Computed values

[r2SCAN meta-GGA] CuLu₂PS₂ (C2): modulus of elasticity in shear = 50.3 GPa
[r2SCAN meta-GGA] SnBaLi₂ (Fm3̄m): formation energy from the elements = -0.52 eV/atom
[r2SCAN meta-GGA] Sc6FeTe2 (P-62m): modulus of elasticity in shear = 42 GPa, Young's modulus of elasticity = 106 GPa
[r2SCAN meta-GGA] NbTi (Pm3̄m): maximum local moment m_max = 0.92 Bohr magnetons, J_s = 0.00 T, absolute spin polarisation at the Fermi level = 0.0 %, energy by which FM order is favored over the best competing order = -38 meV per magnetic atom